| Compound | Symmetry | Method | Result |
|---|---|---|---|
| trigonal Bi1 O8 Rb3 V2 | P-3m1 | r²SCAN | absolute value of the nuclear quadrupole coupling constant of vanadium 3.07 MHz; highest nuclear quadrupole resonance frequency of vanadium 0.658 MHz |
| orthorhombic Ag5 Al1 Zn1 | Cmcm | r²SCAN | absolute value of the nuclear quadrupole coupling constant of aluminum 9.17 MHz; highest nuclear quadrupole resonance frequency of aluminum 2.70 MHz |
| trigonal Ag1 Ga2 Pd2 Sc1 | P-3m1 | r²SCAN | absolute value of the nuclear quadrupole coupling constant of palladium 84.4 MHz; highest nuclear quadrupole resonance frequency of palladium 25.3 MHz; electric field gradient (EFG) V_zz at silver nuclei 2.30 ×10²¹ V/m²; asymmetry parameter of the electric field gradient at Ag 0.00; electric field gradient (EFG) V_zz at gallium nuclei 9.08 ×10²¹ V/m²; asymmetry parameter of the electric field gradient at Ga 0.00 |
| orthorhombic gallium monosulfide (GaS) | Pnnm | r²SCAN | absolute value of the nuclear quadrupole coupling constant of sulfur 19.1 MHz; highest nuclear quadrupole resonance frequency of sulfur 9.61 MHz |
| monoclinic Al2 Y8 Zn1 | C2/m | r²SCAN | absolute value of the nuclear quadrupole coupling constant of aluminum 3.73 MHz; highest nuclear quadrupole resonance frequency of aluminum 1.00 MHz |
| tetragonal B1 Rh2 Sr1 Zn2 | P4/mmm | r²SCAN | absolute value of the nuclear quadrupole coupling constant of boron 1.71 MHz; highest nuclear quadrupole resonance frequency of boron 0.855 MHz |
| hexagonal Co2 Ga3 Rh1 Zr3 | P-62m | r²SCAN | absolute value of the nuclear quadrupole coupling constant of cobalt 90.7 MHz; highest nuclear quadrupole resonance frequency of cobalt 19.4 MHz; electric field gradient (EFG) V_zz at rhodium nuclei 9.67 ×10²¹ V/m²; asymmetry parameter of the electric field gradient at Rh 0.00; electric field gradient (EFG) V_zz at gallium nuclei 3.89 ×10²¹ V/m²; asymmetry parameter of the electric field gradient at Ga 0.24 |
| SrRu2Al10 | Cmcm | r²SCAN | absolute value of the nuclear quadrupole coupling constant of ruthenium 39.8 MHz; highest nuclear quadrupole resonance frequency of ruthenium 11.1 MHz |
| tetragonal Cu1 Ti6 Zn1 | P4/mmm | r²SCAN | absolute value of the nuclear quadrupole coupling constant of zinc 0.320 MHz; highest nuclear quadrupole resonance frequency of zinc 0.095 MHz |
| orthorhombic Al1 Au4 Ti1 | Cmmm | r²SCAN | absolute value of the nuclear quadrupole coupling constant of aluminum 0.996 MHz; highest nuclear quadrupole resonance frequency of aluminum 0.277 MHz |
| trigonal Al1 F6 In1 Mn1 | P312 | r2SCAN+U | absolute value of the nuclear quadrupole coupling constant of indium 44.4 MHz; highest nuclear quadrupole resonance frequency of indium 7.39 MHz; electric field gradient (EFG) V_zz at aluminum nuclei 0.147 ×10²¹ V/m²; asymmetry parameter of the electric field gradient at Al 0.00; absolute value of the nuclear quadrupole coupling constant of aluminum 0.522 MHz; highest nuclear quadrupole resonance frequency of aluminum 0.156 MHz |
| Sc4Cu2AuAl | R-3m | r²SCAN | absolute value of the nuclear quadrupole coupling constant of aluminum 2.42 MHz; highest nuclear quadrupole resonance frequency of aluminum 0.726 MHz |